{"compound": "clean (111) surface of nickel", "system": "surface Ni atom (bonded to 9 Ni, and to O of the adsorbate; 0.1 Å above the adsorbate-free surface's top heavy atom; one of 2 alike) beside the adsorbed product of the step MoO2Cl2 → MoO2Cl* + Cl*, adsorption density 1.20 nm⁻²", "method": "PBEsol ΔSCF on r²SCAN+rVV10 geometries", "remark": "its lab check passed, but had no case like this; its calibration, in a metal, may not carry over; the product may have lower forms; about the mean of a spin-split line", "EB(Ni 2p3/2) (EF = 0, calibrated to one experimental line) [eV]": 852.04}